First-principles data

r2SCAN+U gives CoRhF$_{6}$ in C2 a rate of change of the band gap with pressure of -29.2 meV/GPa, a calculated band gap volume deformation potential of 1.99 eV, a calculated direct-gap volume deformation potential a$_{V}$ of 1.27 eV, a log-log slope of magnetic moment versus volume of 0.01 and a modulus of hydrostatic compression of 68.3 GPa. r2SCAN+rVV10 gives CaBi$_{2}$Se$_{4}$ in R$\bar{3}$m a rate of change of the band gap with pressure of -122 meV/GPa, a calculated band gap volume deformation potential of 4.10 eV, a calculated direct-gap volume deformation potential a$_{V}$ of 4.10 eV and a modulus of hydrostatic compression of 33.7 GPa. r2SCAN meta-GGA predicts that K3DySi2O7 in P63/mcm (remark: 4f levels left out) has a rate of change of the band gap with pressure of 27.4 meV/GPa, a calculated band gap volume deformation potential of -2.67 eV, a calculated direct-gap volume deformation potential a$_{V}$ of -2.67 eV and a modulus of hydrostatic compression of 97.2 GPa. r2SCAN+U+rVV10 predicts that rubidium tetrachlorocobaltate (Rb$_{2}$CoCl$_{4}$) in Pnma has a rate of change of the band gap with pressure of -67.6 meV/GPa, a calculated band gap volume deformation potential of 1.10 eV, a calculated direct-gap volume deformation potential a$_{V}$ of 0.99 eV, a log-log slope of magnetic moment versus volume of 0.00 and a modulus of hydrostatic compression of 16.2 GPa. r2SCAN+U predicts that Fe3OF5 in C2/m has a rate of change of the band gap with pressure of -4.8 meV/GPa, a calculated band gap volume deformation potential of 0.58 eV, a calculated direct-gap volume deformation potential a$_{V}$ of 0.04 eV, a log-log slope of magnetic moment versus volume of 0.10 and a modulus of hydrostatic compression of 120 GPa. r2SCAN meta-GGA gives cubic rubidium cadmium fluoride a rate of change of the band gap with pressure of 17.2 meV/GPa, a calculated band gap volume deformation potential of -1.13 eV, a calculated direct-gap volume deformation potential a$_{V}$ of -7.00 eV and a modulus of hydrostatic compression of 65.8 GPa. When it is measured, the bulk modulus is 61.4 GPa (perovskite (cubic), 298 K, adiabatic, ultrasonic pulse). r2SCAN+U gives Ca2AlTiO5 in Cc a rate of change of the band gap with pressure of -28.7 meV/GPa, a calculated band gap volume deformation potential of 3.75 eV, a calculated direct-gap volume deformation potential a$_{V}$ of 3.98 eV, a log-log slope of magnetic moment versus volume of 0.15 and a modulus of hydrostatic compression of 131 GPa. r2SCAN+rVV10 predicts that C$_{10}$H$_{4}$O$_{2}$S$_{2}$ in P2$_{1}$/c has a rate of change of the band gap with pressure of -196 meV/GPa, a calculated band gap volume deformation potential of 2.97 eV, a calculated direct-gap volume deformation potential a$_{V}$ of 1.80 eV and a modulus of hydrostatic compression of 15.2 GPa.